Within transition-state theory on rev-vdW-DF2//r2SCAN+rVV10, MoO2Cl2 adsorbed on a full inhibitor layer of butylphosphonic acid (bound by BuPO3H2 + OH* → PC4H10O3* + H2O; 3.4 per nm²) on amorphous SiO2 with 4.1 OH per nm² (1.45 nm² cell, gas at 10 Pa) (remark: not checked against measurements; one patch of a glass that a learned potential made; the slab has a lower form; with estimated vibrations) is found to have a log10 of the equilibrium fractional coverage by the intact molecule at 400 °C, ignoring reactions of -8.8.